## Zr3TiMo2N6 (space group C2/m, no. 12)
r2SCAN meta-GGA results
smallest interatomic separation: 2.122 Å

## Pt8Sn (space group I4/mmm, no. 139)
SevenNet-l3i5 (machine-learned potential) results
Hill-averaged shear modulus GH: 43.63 GPa
E_Hill: 122.8 GPa
C11: 298.3 GPa
C12: 165.7 GPa
C13: 201.1 GPa
C33: 256.2 GPa

## KTiF2Cl2 (space group P4/mmm, no. 123)
HSE06 hybrid DFT results
maximum site-projected spin moment: 0.897 μB

## YPt2Si(100) slab (space group Pnma, no. 62), 7.3 Å film
DFT (PBEsol) results
surface energy γ: 2.0 J/m²

## AsO (space group P-1, no. 2)
HSE06+D3(BJ) results
remark: doubtful
calculated band-gap energy: 0.4 eV

## Ti3Ru2(101) slab (space group P4/mmm, no. 123), 11.9 Å film
HSEsol results
remark: doubtful: it includes the strain energy of another functional's geometry
surface energy γ: 3.1 J/m²

## Pd2In (space group Pnma), (001) surface, 8.2 Å film
HSE12s results
calculated band-gap energy: 0.0 eV

## PtCo2Rh3Al6 (space group Cmmm)
DFT (PBEsol) results
calculated band-gap energy: 0.0 eV